Simulation summary

BiInGa2O6 [R3] by DFT (PBE) -> electron effective mass m* 0.63 m_e
Si2GeO6 [C222, orthorhombic], -2% biaxial strain in the (010) plane by DFT (PBEsol) -> electron effective mass m* 0.55 m_e
Pb5HgS3Te3 [P3m1, trigonal] by r2SCAN meta-GGA -> electron effective mass m* 0.14 m_e
Sn4S5Se3 [Cm, monoclinic] by DFT-LDA -> electron effective mass m* 0.35 m_e
LiBiTiSnO6 [R3, rhombohedral] by DFT (PBEsol) -> electron effective mass m* 3.53 m_e
LiAuS2 [P1, triclinic] by DFT (PBEsol) -> electron effective mass m* 0.67 m_e
In2GaAlO6 [R3, rhombohedral], -4.5% biaxial strain in the (0001) plane by DFT (PBEsol) -> electron effective mass m* 0.26 m_e
rock-salt CaS [Fm-3m] by DFT (PBEsol) -> electron effective mass m* 0.42 m_e
GeSi2 [C2/m, monoclinic], +3% uniaxial strain along [100] by DFT-LDA (remark: doubtful: the gap is so narrow that the bands may be inverted) -> electron effective mass m* 0.21 m_e
TlI, sheet by r2SCAN meta-GGA -> electron effective mass m* 0.26 m_e
TaNb3N4 [Pmm2, orthorhombic] by DFT (PBEsol) -> electron effective mass m* 0.47 m_e
Ca6As2Cl3Br3 [Pmmm, orthorhombic], -3% biaxial strain in the (001) plane by DFT (PBEsol) -> electron effective mass m* 0.35 m_e